Computed values

HF-covered Si(111):H (one H atop each top-layer Si atom, 3.5 adsorbed HF per nm²) (A = 1.15 nm² per surface cell) was studied in r2SCAN+rVV10 (remark: a rebuilt layer, which a real surface needn't reach; from a provisional projection), where its mean ICOHP of the intact back bonds to Si before the modification (surface Si bonded to 1 H of the added atoms) equals -5.54 eV and its mean ICOHP of the intact back bonds to Si after the modification (surface Si bonded to 1 H of the added atoms) equals -5.58 eV.

a 4-atom cobalt nucleus on the clean NiAl(110) surface (without surface reaction) was studied in r2SCAN+rVV10 (remark: this method missed its lab check), where its energy of the heaped or upright form less the flat-lying form equals 0.82 eV.